DFT results

According to transition-state theory on rev-vdW-DF2//r2SCAN+rVV10, the reaction CH3* + H* → CH4(g) (recombinative desorption) at two neighbouring atoms of a step's edge (Si-CH3 and Ge-H) on H-covered Si(001)-(2×1) with unrebonded SB step edges, apart from the reacting sites (surface cell area 4.73 nm²) (remark: r2SCAN+rVV10 missed its lab check on barriers; a spin crossing wasn't calculated; a state with two lone dangling bonds may have a lower, spin-polarized form) has a log10(k/s⁻¹) at 400 °C of -5.1, a log10(k/s⁻¹) at 600 °C of -0.9, a log10(k/s⁻¹) at 800 °C of 1.7 and a log10(k/s⁻¹) at 1000 °C of 3.5.

At the transition-state theory on RPBE//r2SCAN+rVV10 level, the reaction O-H* + O-GaEt2* → (O)2GaEt* + C2H6 (later ligand exchange; following O-H* + GaEt3 → O-GaEt2* + C2H6; the grafted Ga is bonded to one O and one OH of the surface) on amorphous SiO2 surface bearing 4.1 OH groups per nm² (surface cell area 1.45 nm²) (remark: r2SCAN+rVV10 missed its lab check on barriers; one patch of a glass that a learned potential made) shows a log10(k/s⁻¹) at 100 °C of -1.6, a log10(k/s⁻¹) at 200 °C of 1.3, a log10(k/s⁻¹) at 300 °C of 3.3 and a log10(k/s⁻¹) at 400 °C of 4.6.

At the transition-state theory on HSE06-D3(BJ)//r2SCAN+rVV10 level, the reaction Br* + H* → HBr(g) (recombinative desorption) at an atom of a step's edge and the lower terrace's nearest (Si-Br and C-H) on stepped (000-1) surface of 4H-SiC (bilayer step height), all other surface sites capped by H (surface cell area 2.62 nm²) (remark: r2SCAN+rVV10 missed its lab check on barriers; a spin crossing wasn't calculated; the products lie above the transition state) shows a log10(k/s⁻¹) at 1100 °C of -0.5, a log10(k/s⁻¹) at 1350 °C of 1.9 and a log10(k/s⁻¹) at 1600 °C of 3.7.

According to transition-state theory on rev-vdW-DF2//r2SCAN+rVV10, the reaction I* + H* → HI(g) (recombinative desorption) at two bonded surface atoms (Si-I and Si-H) on H-covered Si(110) surface, apart from the reacting sites (surface cell area 1.25 nm²) (remark: r2SCAN+rVV10 missed its lab check on barriers; the products lie above the transition state) has a log10(k/s⁻¹) at 400 °C of -5.6, a log10(k/s⁻¹) at 600 °C of -1.0, a log10(k/s⁻¹) at 800 °C of 1.9 and a log10(k/s⁻¹) at 1000 °C of 3.9.

According to transition-state theory on r2SCAN+rVV10, the reaction Mo(CO)6 → Mo(CO)5* + CO (neutral ligand's displacement) on β-Si3N4(0001) with 6.0 NH2 and 6.0 NH per nm² (1.50 nm² cell) (remark: not checked against measurements) has a common logarithm of the rate constant in s⁻¹ for the adsorbed reactant to cross the barrier at 300 °C of 0.6 and a common logarithm of the rate constant in s⁻¹ for the adsorbed reactant to cross the barrier at 400 °C of 2.4.

At the transition-state theory on RPBE//r2SCAN+rVV10 level, the reaction NH3(g) → NH2* + H* (dissociative adsorption; NH2 goes to the Ga atom and H to the N atom) at two top atoms that surface each other across a trough (bare Ga and bare N) on clean (10-10)-oriented GaN surface (surface cell area 1.32 nm²) (remark: r2SCAN+rVV10 missed its lab check on barriers) shows a common logarithm of the rate constant in s⁻¹ for the adsorbed reactant to cross the barrier at 700 °C of 12.4.

According to transition-state theory on r2SCAN+rVV10, the reaction Ge (adatom) + Si (top layer) → Ge (top layer) + Si (adatom) (an adatom's exchange into the top layer) on clean 2×1 surface of pseudomorphic Si0.75Ge0.25(001) with the Si in-plane lattice parameter (in-plane strain −1.0%) (surface cell area 2.36 nm²) (remark: not checked against measurements; a spin crossing wasn't calculated; one random arrangement of the alloy) has a log10(k/s⁻¹) at 400 °C of 3.6, a log10(k/s⁻¹) at 600 °C of 5.8, a log10(k/s⁻¹) at 800 °C of 7.2 and a log10(k/s⁻¹) at 1000 °C of 8.1.

According to transition-state theory on rev-vdW-DF2//r2SCAN+rVV10, the reaction O-GaMe2* + H2O → O-GaMe(OH)* + CH4 (co-reactant's ligand exchange; following O-H* + GaMe3 → O-GaMe2* + CH4; the grafted Ga is bonded to one O and one OH of the surface) on hydroxylated (110) face of rutile SnO2 with 4.7 terminal OH and 4.7 bridging OH per nm² (surface cell area 1.29 nm²) (remark: r2SCAN+rVV10 missed its lab check on barriers; sensitive to the slab's thickness) has a common logarithm of the rate constant in s⁻¹ for the adsorbed reactant to cross the barrier at 300 °C of 3.4 and a common logarithm of the rate constant in s⁻¹ for the adsorbed reactant to cross the barrier at 400 °C of 4.9.

According to transition-state theory on rev-vdW-DF2//r2SCAN+rVV10, the reaction SiH2* → SiH* + H* (decomposition of an adsorbed fragment; the group's H moves to a surface Ge atom that is bonded to its site) bridging neighbouring atoms of two dimers in one row (Ge and Ge) on otherwise clean Ge(001)-2×1, strained by −1.5% in its plane (2.48 nm² cell) (remark: r2SCAN+rVV10 missed its lab check on barriers) has a log10(k/s⁻¹) at 300 °C of 4.1, a log10(k/s⁻¹) at 400 °C of 5.5 and a log10(k/s⁻¹) at 500 °C of 6.5.

According to transition-state theory on HSE06-D3(BJ)//r2SCAN+rVV10, the reaction Bi (adatom) + Ge (top layer) → Bi (top layer) + Ge (adatom) (an adatom's exchange into the top layer) on clean Si(001)-2×1, with its top layer of Ge (2.36 nm² cell) (remark: not checked against measurements) has a log10(k/s⁻¹) at 400 °C of 6.6, a log10(k/s⁻¹) at 600 °C of 8.0, a log10(k/s⁻¹) at 800 °C of 8.9 and a log10(k/s⁻¹) at 1000 °C of 9.5.

At the transition-state theory on r2SCAN+rVV10 level, the reaction W(CO)6 → W(CO)5* + CO* (dissociative adsorption) on clean W(110) (surface cell area 1.13 nm²) (remark: this method missed its lab check on barriers; a barrierless path may exist; a higher saddle may lie on the way; a lower path may exist; the saddle covers only a later part of the step) shows a log10(k/s⁻¹) from the start of the reaction path at 100 °C of 9.6, a log10(k/s⁻¹) from the start of the reaction path at 200 °C of 10.3, a log10(k/s⁻¹) from the start of the reaction path at 300 °C of 10.7 and a log10(k/s⁻¹) from the start of the reaction path at 400 °C of 11.0.

According to transition-state theory on rev-vdW-DF2//r2SCAN+rVV10, the reaction O-AlMe2* + O3 → O-AlMe(CH2-OOOH)* (oxidant's insertion; following O-H* + AlMe3 → O-AlMe2* + CH4; the grafted Al is bonded to one O and one OH of the surface) on hydroxylated α-Al2O3(0001) surface (15.3 bridging OH nm⁻²) (surface cell area 1.37 nm²) (remark: not checked against measurements; a higher saddle may lie on the way; an electron probably moves on adsorption; its electronic state is in doubt; one determinant describes ozone poorly; the surface has already gained unpaired spins) has a common logarithm of the rate constant in s⁻¹ for the adsorbed reactant to cross the barrier at 100 °C of 1.1, a common logarithm of the rate constant in s⁻¹ for the adsorbed reactant to cross the barrier at 200 °C of 3.5, a common logarithm of the rate constant in s⁻¹ for the adsorbed reactant to cross the barrier at 300 °C of 5.1 and a common logarithm of the rate constant in s⁻¹ for the adsorbed reactant to cross the barrier at 400 °C of 6.2.

At the transition-state theory on RPBE//r2SCAN+rVV10 level, the etch step *ReO3 + *F → ReO3F(g) (the Re is an adatom, and takes F from the terrace) on Re(0001) whose terrace holds 1.0 F atoms per nm² (surface unit cell of 1.05 nm²) (remark: not checked against measurements; the products lie above the transition state) shows a log10(k/s⁻¹) for barrier crossing at 25 °C of 1.4, a log10(k/s⁻¹) for barrier crossing at 250 °C of 6.4 and a log10(k/s⁻¹) for barrier crossing at 600 °C of 9.1.